Simulation summary

Formula, System, Functional, Remark, "Enthalpy minus the summed enthalpies of the isolated reactants, all at 298 K [kJ mol⁻¹]"
reactant complex (RC) for gas-phase formation of MoH(O)(OSi(NH2)3)Br2 from MoO2Br2 and SiH(NH2)3, singlet; second reactant: a molecular model of a hydride on nitride; surface modeled: silicon nitride, r2SCAN-D4//ωB97X-D3(BJ), not checked against measurements, -63.0
the reactant complex of the gas-phase oxidative addition RhCl(PF3)2 + SiH2Cl2 → RhH(SiHCl2)Cl(PF3)2, singlet, r2SCAN-D4//ωB97X-D3(BJ), not checked against measurements, -69.4
the reactant complex of the gas-phase silylation YCl3 + Si2H6 → Y(SiH3)Cl2 + SiH3Cl, singlet, r2SCAN-D4//ωB97X-D3(BJ), not checked against measurements, -42.6
the reactant complex of the gas-phase abstraction Ru(C2H5)Cp(CO)2 + H → Ru(CH3CH)Cp(CO)2 + H2, doublet, r2SCAN-D4//ωB97X-D3(BJ), not checked against measurements, -1.5
the product complex of the gas-phase reaction Ti(N(CH3)2)4 + C6H5OH → Ti(OC6H5)(N(CH3)2)3 + HN(CH3)2, "singlet; second reactant: a molecular model of a phenolic hydroxyl; surface modeled: an oxidised carbon mask, or a resist", PBE0-D3(BJ)//ωB97X-D3(BJ), not checked against measurements, -111.3
the reactant complex of the gas-phase abstraction Ru(cymene)(tmm) + H → Ru(cyclo[C(C(CH3)2)CHCHC(CH3)CHCH])(tmm) + H2, "doublet; cymene: p-cymene, tmm: trimethylenemethane", PW6B95-D3(BJ)//ωB97X-D3(BJ), not checked against measurements, 0.4
intermediate complex in the ligand exchange SnCl2 + AlH3 → SnHCl + AlH2Cl in the gas phase, "singlet state, old and new bonds both present", PBE0-D3(BJ)//ωB97X-D3(BJ), not checked against measurements, -138.6
the reactant complex of the gas-phase ligand exchange MoF6 + SiH3N(CH3)2 → Mo(N(CH3)2)F5 + SiH3F, singlet, PW6B95-D3(BJ)//ωB97X-D3(BJ), not checked against measurements, -42.3
product complex for the gas-phase ligand-exchange reaction SiHCl3 + Al(C2H5)3 → SiCl3CH2CH3 + AlH(C2H5)2, spin multiplicity 1, PBE0-D3(BJ)//ωB97X-D3(BJ), not checked against measurements, -60.3
reactant complex of the gas-phase reaction Hf(CH3O)3Cp + Si(O)(OSiH3)2 → Hf(OSi(OSiH3)2(cyclo[CHCHCHCHCH]))(CH3O)3, "singlet; second reactant: a molecular model of a silanone, which is an Si=O; surface modeled: silica", ωB97M-V//ωB97X-D3(BJ), not checked against measurements, -57.3
an intermediate of the gas-phase ligand exchange Ti(CH3)Cl3 + Al(CH3)3 → Ti(CH3)2Cl2 + Al(CH3)2Cl, "singlet, with both the old and the new bonds", PW6B95-D3(BJ)//ωB97X-D3(BJ), not checked against measurements, -40.6
product complex (PC) for the silylation MoO2I2(g) + Si2H6(g) → MoO2(SiH3)I(g) + SiH3I(g), spin multiplicity 1, PBE0-D3(BJ)//ωB97X-D3(BJ), not checked against measurements, 36.7
reactant complex of the gas-phase reaction HfCp2Cl2 + C6H5OH → Hf(OC6H5)Cp2Cl + HCl, "singlet; second reactant: a molecular model of a phenolic hydroxyl; surface modeled: an oxidised carbon mask, or a resist", PW6B95-D3(BJ)//ωB97X-D3(BJ), not checked against measurements, -36.1
an intermediate of the gas-phase protolysis IrF6 + HI → IrF5I + HF, "quartet, whose only reacting bonds are the old Ir-F and the new H-F", PW6B95-D3(BJ)//ωB97X-D3(BJ), not checked against measurements; strong spin-orbit coupling is left out, -54.8
Ru(CO)4···CH3OH precursor complex on the gas-phase oxidative-addition pathway to RuH(CH3O)(CO)4, spin multiplicity 1, r2SCAN-D4//ωB97X-D3(BJ), not checked against measurements, -40.3
pre-reactive complex for gas-phase ligand exchange between MoF6 and AlH(CH3)2 to form MoHF5 and Al(CH3)2F, spin multiplicity 1, ωB97M-V//ωB97X-D3(BJ), not checked against measurements, -18.3
intermediate complex in the ligand exchange WCl5 + AlI3 → WCl4I + AlClI2 in the gas phase, "doublet, with both the old and the new bonds", PW6B95-D3(BJ)//ωB97X-D3(BJ), not checked against measurements; strong spin-orbit coupling is left out, -111.3
intermediate complex in the ligand exchange TiF4 + AlH(CH3)2 → TiHF3 + Al(CH3)2F in the gas phase, "singlet state, old and new bonds both present", PBE0-D3(BJ)//ωB97X-D3(BJ), not checked against measurements, -96.5
product complex of the gas-phase silylation Mo((CH3)3CN)2(N(CH3)2)2 + SiH4 → Mo((CH3)3CN)2(N(CH3)2)(SiH3) + HN(CH3)2, spin multiplicity 1, PW6B95-D3(BJ)//ωB97X-D3(BJ), not checked against measurements, -10.4
intermediate of the gas-phase ligand exchange WF6 + Al(N(CH3)2)3 → W(N(CH3)2)F5 + Al(N(CH3)2)2F, "singlet state, old and new bonds both present", PW6B95-D3(BJ)//ωB97X-D3(BJ), not checked against measurements, -123.2
the reactant complex of the gas-phase reaction WCl5 + Si(NH2)4 → W(NHSi(NH2)3)Cl4 + HCl, doublet; second reactant: a molecular model of an amino group; surface modeled: silicon nitride, PW6B95-D3(BJ)//ωB97X-D3(BJ), not checked against measurements; strong spin-orbit coupling is left out, -126.3
product complex that precedes separation into MoOF3 and SiF(NH2)3 in the vapor-phase MoOF4 + Si(NH2)3 reaction, "doublet; second reactant: a molecular model of a K centre, which is a threefold Si with an unpaired electron; surface modeled: silicon nitride", PW6B95-D3(BJ)//ωB97X-D3(BJ), not checked against measurements, -423.4
RhCl(PF3)···N2H4 precursor complex on the gas-phase oxidative-addition pathway to Rh(NH2)2Cl(PF3), total spin 1, PBE0-D3(BJ)//ωB97X-D3(BJ), not checked against measurements, -104.0
reactant complex for gas-phase abstraction from AlH(CH3)2 by atomic hydrogen to give AlH(CH2)(CH3) and H2, 2S+1 = 2, PW6B95-D3(BJ)//ωB97X-D3(BJ), not checked against measurements, -44.9
RuCl2(CO)2···HCl precursor complex on the gas-phase oxidative-addition pathway to RuHCl3(CO)2, spin multiplicity 1, PBE0-D3(BJ)//ωB97X-D3(BJ), not checked against measurements, -61.0
product complex for the gas-phase abstraction reaction TiBr4 + SiH3 → TiBr3 + SiH3Br, 2S+1 = 2, ωB97M-V//ωB97X-D3(BJ), not checked against measurements, -163.2
encounter complex in the gas-phase protolytic reaction of RhCl(PF3)2 with HI yielding RhI(PF3)2 and HCl, spin multiplicity 1, PBE0-D3(BJ)//ωB97X-D3(BJ), not checked against measurements, -80.5
product complex of the gas-phase silylation Ir(MeCp)(chd) + SiH4 → Ir(SiH3)(chd) + MeCpH, "singlet; MeCpH: 1-methylcyclopentadiene, chd: 1,3-cyclohexadiene", r2SCAN-D4//ωB97X-D3(BJ), not checked against measurements, -26.4
intermediate of the gas-phase silylation Mo(CH2CHCH2)Cp(CO)2 + Si2H6 → Mo(SiH3)Cp(CO)2 + SiH3CH2CHCH2, "singlet, whose only reacting bonds are the old Mo-C and the new Mo-Si, off the path", ωB97M-V//ωB97X-D3(BJ), not checked against measurements, 59.4
product complex of the gas-phase reaction CoCp2 + Si(OH)(NH2)3 → Co(OSi(NH2)3)Cp + CpH, doublet; second reactant: a molecular model of a silanol on nitride; surface modeled: silicon nitride, r2SCAN-D4//ωB97X-D3(BJ), not checked against measurements, 41.7
product-complex minimum on the gas-phase potential energy surface for the protolysis TaF5 + HI → TaF4I + HF, spin multiplicity 1, PW6B95-D3(BJ)//ωB97X-D3(BJ), not checked against measurements, 14.4
product complex for the gas-phase ligand-exchange reaction TaBr5 + AlCl3 → TaBr4Cl + AlBrCl2, spin multiplicity 1, r2SCAN-D4//ωB97X-D3(BJ), not checked against measurements, -90.5